Simulation summary

polar orthorhombic HfO₂ [Pca2₁], Sr_Hf-Ta_Hf pair, charge -2, spin 1/2, about C1 symmetry, nucleus: O with 3 Hf at 2.12 to 2.28 Å and 1 Ta at 2.15 Å, 2.15 Å from the atom with the most spin by r²SCAN on HSE06 geometries (remark: the electron may be partly the host's own) => ¹⁷O quadrupole coupling constant -1.08 MHz, site spin magnetisation (Voronoi-cell integration) 0.038 electrons
ordered Hf₀.₅Zr₀.₅O₂ [Pc], Cr_Hf, polar orthorhombic phase, Hf and Zr in alternate (001) planes, charge -2, spin 2, about C1 symmetry, nucleus: O with 1 Cr at 2.05 Å, 1 Hf at 2.07 Å and 1 Zr at 2.07 Å, 2.05 Å from the atom with the most spin by r²SCAN on HSE06 geometries => ¹⁷O quadrupole coupling constant 1.57 MHz, site spin magnetisation (Voronoi-cell integration) 0.028 electrons
MgO [Fm-3m], Zr on Mg's site, charge +1, spin 1/2, about D4h symmetry, nucleus: O with 1 Zr at 2.10 Å and 5 Mg at 2.13 to 2.17 Å, 2.1 Å from the atom with the most spin, mean of 2 alike by r²SCAN on HSE06 geometries => ¹⁷O quadrupole coupling constant 1.08 MHz, site spin magnetisation (Voronoi-cell integration) 0.002 electrons
α-Al2O3 [R-3c], Ca on Al's site next to interstitial H, charge -1, spin 1/2, about C1 symmetry, nucleus: O with 4 Al at 1.86 to 2.01 Å and 1 H at 2.01 Å, 2.01 Å from the atom with the most spin by r²SCAN on HSE06 geometries (remark: this charge is never the stable one) => ¹⁷O quadrupole coupling constant 2.03 MHz, site spin magnetisation (Voronoi-cell integration) 0.056 electrons
monoclinic ZrO₂ [P2₁/c], S_O, charge -1, spin 1/2, on the O site with 3 Zr at a mean 2.09 Å, about C1 symmetry, nucleus: O with 4 Zr at 2.15 to 2.28 Å, 2.15 Å from the atom with the most spin by r²SCAN on HSE06 geometries => ¹⁷O quadrupole coupling constant -0.36 MHz, site spin magnetisation (Voronoi-cell integration) 0.061 electrons